Simulation summary

Task: estimate the LAK on r2SCAN geometries result for an O atom (bonded to 1 In, 1 Ga and 1 Zn; 3.03 Å from the defect) at an O vacancy holding two H (charge +2; as one H on metal and a hydroxyl; the missing O was bonded to 1 In, 1 Ga and 1 Zn; nearest metals Zn at 1.9 Å, Ga at 2.0 Å, In at 2.5 Å, Ga at 2.7 Å and Ga at 3.1 Å) in am-InGaZnO₄ (remark: such values missed their lab check; a learned potential made the glass).
Answer: ¹⁷O C_Q -3.63 MHz